Computed values

Substitutional Se on the O site (site 3 of 3) in α-molybdic oxide (4.17% Se doping) was studied in r2SCAN+rVV10 (remark: doubtful: the cells may differ in a second way, such as a distortion that only some of them made, so their differences needn't come from the stated change), where its average of the 2 shortest interatomic distances from the doping site equals 2.489 Å and its lattice volume change on a per-atom basis equals 11.00 %.